1. Pd1 Te8 Ti4 (C2/m): DFT-r2SCAN shear modulus 25 GPa, E 64 GPa
2. As4 Cd1 Mg1 (Pc): DFT-r2SCAN shear modulus 21 GPa, E 55 GPa
3. Gd1 Mo5 O8 (P2₁/c): r²SCAN+U shear modulus 57 GPa, E 146 GPa
4. Be3 Pt1 (I4/mmm): DFT-r2SCAN shear modulus 86 GPa, E 222 GPa
5. Al1 Be1 Pd39 Sc7 Sn8 (Imm2): DFT-r2SCAN shear modulus 54 GPa, E 143 GPa
6. As2 Cd1 (I4₁22): DFT-r2SCAN shear modulus 22 GPa, E 56 GPa
7. Bi2 Ca1 O5 (Pbca): DFT-r2SCAN shear modulus 40 GPa, E 104 GPa
8. Al1 Cu1 Li2 (F4̄3m): DFT-r2SCAN shear modulus 36.9 GPa, E 91.3 GPa
9. Ga1 Ir3 La2 (R3̄m): DFT-r2SCAN shear modulus 47 GPa, E 129 GPa
10. As4 Ho3 O16 Tl1 (P4̄m2): r²SCAN+rVV10 shear modulus 58 GPa, E 155 GPa
11. CaZrSb (P4/nmm): r²SCAN+rVV10 shear modulus 39 GPa, E 98 GPa
12. C15 ZrZn₂ (Fd3̄m): DFT-r2SCAN shear modulus 73 GPa, E 180 GPa